RPBE//rev-vdW-DF2 run on SiHN(CH3)2 adsorbed on Ru/Si-terminated CsCl-type RuSi(110) (remark: the same calculation in rev-vdW-DF2 missed its lab check) finished: formation energy (against CH4(g), NH3(g), SiH4(g) and H2(g)) = 1.55 eV
optB88-vdW//rev-vdW-DF2 run on SiClF adsorbed on Si-terminated C54-TiSi2(111) precovered with 17.6 Si per nm², 1.36 nm² cell (remark: the same calculation in rev-vdW-DF2 missed its lab check on clean surfaces; the surface itself rearranges; the layer rearranges into a lower form than its reference; the layer has a lower arrangement that the search missed; the search may have missed a lower arrangement of the layer) finished: formation energy (against HF(g), SiH4(g), HCl(g) and H2(g)) = -3.63 eV, change in adsorption energy from the clean surface (positive if weaker) = -1.15 eV
RPBE//rev-vdW-DF2 run on CNH adsorbed on Al/Sc-terminated Al3Sc(111) (remark: the same calculation in rev-vdW-DF2 missed its lab check) finished: formation energy (against CH4(g), NH3(g) and H2(g)) = 2.79 eV
HISS run on interstitial O atom in the vicinity of the a-Al2O3/a-InGa3Zn2O8 interface, 0.9 Å into the amorphous InGa3Zn2O8 from interface 2, bonded to 1 Al + 1 In + 1 O at charge +2, bonded to 1 Ga + 1 In + 1 Zn at charge -2, Fermi level at the VBM of amorphous InGa3Zn2O8, against O2 molecules (remark: one site in one model; not checked against measurements) finished: formation energy (charge +1) = 0.04 eV, formation energy (charge 0) = 1.05 eV
rev-vdW-DF2 run on CH2C(O)CCO* on Ir(211) (remark: this method missed its lab check) finished: formation energy (against CH4(g), H2O(g) and H2(g)) = 4.47 eV
r2SCAN+rVV10//rev-vdW-DF2 run on CF2C(O)CC(CF3)O* on Cu(111) (remark: the same calculation in rev-vdW-DF2 missed its lab check) finished: formation energy (against H2O(g), CH4(g), HF(g) and H2(g)) = 11.11 eV
DD-PBE0 run on V_O filled by one H in amorphous In-Zn-O, In:Zn = 1:3, mean over sites, Fermi level at the conduction band minimum, against ½O2 and ½H2 (remark: a learned potential made the glass; not checked against measurements) finished: formation energy (charge +1) = 3.17 eV
HISS run on an interstitial O2 molecule in amorphous In-Ga-Zn oxide (In:Ga:Zn = 1:3:6), at a site beside a void where it rests at charge 0 as a triplet O2 molecule, with O bonded to no metal, and O bonded to no metal, Fermi level at the conduction band minimum, against O2 gas (remark: a learned potential made the glass; not checked against measurements, and a related check on crystals missed; without dispersion; one site in one model) finished: formation energy (charge 0) = 0.31 eV, formation energy (charge -1) = -0.38 eV, formation energy (charge -2) = -1.42 eV